Computed values

crystal & space group & case & theory & remark & result \\
\hline
Nb5Se4 & I4/m & Cl substituting for Se, 1 in 12 & r²SCAN & - & density of states within about 0.4 eV of the Fermi level 0.525 states/eV per atom \\
Sr3Ag9Zn2 & Immm, #71 & Sr-site Ca (Ca_{Sr}) (16-fold site), with 11.1% calcium & r²SCAN+SOC & - & density of states within about 0.4 eV of the Fermi level 0.367 states/eV per atom \\
La3Pt4Zn4 & C2/m, #12 & neutral La interstitial (La_{i}), periodic cell with 33 atoms & GGA-PBEsol & - & density of states within about 0.4 eV of the Fermi level 0.553 states/eV per atom \\
AuAs2OF11 & P1, #1 & dopants on nearby sites & r²SCAN+D3(BJ) & - & density of states within about 0.4 eV of the Fermi level 0.026 states/eV per atom; interaction energy of the pair (negative for attraction) 0.620 eV \\
HfTi2V2N5 & I4/mmm, #139 & - & r²SCAN+SOC & - & density of states within about 0.4 eV of the Fermi level 0.566 states/eV per atom \\
Au8Cu7Mo & I4/mmm, #139 & pair arrangement: intermediate & r²SCAN & - & density of states within about 0.4 eV of the Fermi level 0.363 states/eV per atom; interaction energy of the pair (negative for attraction) -1.380 eV \\
AgGa6Sn & P4/mmm, #123 & neutral Ga-on-Ag antisite defect (Ga_{Ag}), periodic cell with 32 atoms & r²SCAN+rVV10 & doubtful & density of states within about 0.4 eV of the Fermi level 0.345 states/eV per atom \\
La3Ni7Cu2 & C2/m, #12 & - & r²SCAN & - & density of states within about 0.4 eV of the Fermi level 0.639 states/eV per atom \\
TaAu2Cu & P4/mmm, #123 & neutral O interstitial defect (O_{i}), periodic cell with 32 atoms & r²SCAN+rVV10 & - & density of states within about 0.4 eV of the Fermi level 0.528 states/eV per atom \\
CuGa2Te4 & P-42m, #111 & - & GGA-PBEsol & - & density of states within about 0.4 eV of the Fermi level 0.436 states/eV per atom \\
CuIn & P6_3/mmc, #194 & In-site Cd (Cd_{In}), 1 out of 12 & HSE & doubtful & density of states within about 0.4 eV of the Fermi level 0.321 states/eV per atom \\
Mg2YAg & Cmcm, #63 & Y-site Hf (Hf_{Y}), 1 out of 8 & r²SCAN & - & density of states within about 0.4 eV of the Fermi level 0.590 states/eV per atom \\
TiPt7 & C2/m, #12 & Ti-site Ta (Ta_{Ti}), 1 out of 4 & GGA-PBEsol & - & density of states within about 0.4 eV of the Fermi level 0.822 states/eV per atom \\
EuOBr & P4/nmm, #129 & - & GGA-PBEsol & - & density of states within about 0.4 eV of the Fermi level 1.831 states/eV per atom; spin polarisation near the Fermi level 99.55 %; largest spin moment on one atom 6.075 μB \\
hP12-WB2 & P6_3/mmc, #194 & W-site Y (Y_{W}), with 25% yttrium & r²SCAN+SOC & - & density of states within about 0.4 eV of the Fermi level 0.251 states/eV per atom \\
WMo9Ge4Si2 & P1 & - & HSE & - & density of states within about 0.4 eV of the Fermi level 0.475 states/eV per atom \\
InB4Sb5 & Cm & - & TM & - & density of states within about 0.4 eV of the Fermi level 0.118 states/eV per atom \\
Fe5Pt2PdNi2 & P4mm & - & LAK & - & density of states within about 0.4 eV of the Fermi level 0.622 states/eV per atom; spin polarisation near the Fermi level -60.73 %; largest spin moment on one atom 3.282 μB \\
Y4PtAu3 & Pmm2, #25 & neutral vacancy on the Pt sublattice (V_{Pt}), periodic cell with 32 atoms & GAM & - & density of states within about 0.4 eV of the Fermi level 0.822 states/eV per atom \\
La4Ni3O8 & Fmmm, #69 & - & HSE & - & density of states within about 0.4 eV of the Fermi level 0.203 states/eV per atom \\
CoNiCuSi & F-43m, #216 & neutral Si-on-Ni antisite defect (Si_{Ni}), periodic cell with 32 atoms & r²SCAN+rVV10 & - & density of states within about 0.4 eV of the Fermi level 0.421 states/eV per atom; spin polarisation near the Fermi level -15.86 %; net spin moment of the cell 9.493 μB; largest spin moment on one atom 1.250 μB \\
Pt2Bi3Te & P-3, #147 & - & r²SCAN & - & density of states within about 0.4 eV of the Fermi level 0.438 states/eV per atom \\
Ru3PtAl4 & R-3m, #166 & neutral Al-on-Ru antisite defect (Al_{Ru}) (14-fold site), periodic cell with 32 atoms & LAK & - & density of states within about 0.4 eV of the Fermi level 0.215 states/eV per atom \\
Nb2WTiC4 & R3m, #160 & neutral Ti-on-W antisite defect (Ti_{W}), periodic cell with 32 atoms & r²SCAN & - & density of states within about 0.4 eV of the Fermi level 0.310 states/eV per atom \\
Ti2InN & P6_3/mmc, #194 & N-site B (B_{N}), 1 out of 8 & N12 & - & density of states within about 0.4 eV of the Fermi level 0.525 states/eV per atom \\
Sr5Al6 & P-6m2, #187 & neutral vacancy on the Sr sublattice (V_{Sr}) (14-fold site), periodic cell with 33 atoms & GGA-PBEsol & - & density of states within about 0.4 eV of the Fermi level 0.650 states/eV per atom \\
La2Au3AgSi4 & P-4m2 & Pd substituting for Au (5-fold site), 1 in 12 & HSEsol & - & density of states within about 0.4 eV of the Fermi level 0.271 states/eV per atom \\
TiRu4Al3 & I4/mmm, #139 & neutral vacancy on the Al sublattice (V_{Al}) (site 2 of 2), periodic cell with 32 atoms & GGA-PBEsol & - & density of states within about 0.4 eV of the Fermi level 0.772 states/eV per atom \\
BaCuSn & P6_3/mmc, #194 & - & WC & - & density of states within about 0.4 eV of the Fermi level 0.718 states/eV per atom \\
Pd6AuSn12 & R-3, #148 & neutral Au interstitial (Au_{i}), periodic cell with 38 atoms & GGA-PBEsol & doubtful & density of states within about 0.4 eV of the Fermi level 0.437 states/eV per atom \\
Mg2Sc2Ir4B & I4/mmm, #139 & - & HSE & - & density of states within about 0.4 eV of the Fermi level 0.189 states/eV per atom \\
PuH3 & P-3m1, #164 & Pu-site Sc (Sc_{Pu}), 1 out of 12 & GGA-PBEsol & - & density of states within about 0.4 eV of the Fermi level 1.038 states/eV per atom; spin polarisation near the Fermi level 8.95 %; net spin moment of the cell 4.932 μB; largest spin moment on one atom 3.952 μB \\